Computed values

With HSE06+D3(BJ), we obtain for TiTe2 (Cm) a density of states within about 0.4 eV of the Fermi level of 0.359 states/eV per atom.
Calculations on Co2Rh2SrBaAs4 (C222, No. 21) with SOGGA yield a density of states within about 0.4 eV of the Fermi level of 0.723 states/eV per atom and an energy of mixing from SrRhCoAs2 and BaRhCoAs2 in the I-4m2 structure of 5.154 meV/atom.
With r2SCAN, we obtain for Ta3Ga3B (Imm2) a density of states within about 0.4 eV of the Fermi level of 0.336 states/eV per atom and a highest zone-centre vibration of the computed cell of 641.0 cm⁻¹.
With WC, we obtain for GaB2 (P6/mmm, No. 191) a density of states within about 0.4 eV of the Fermi level of 0.170 states/eV per atom.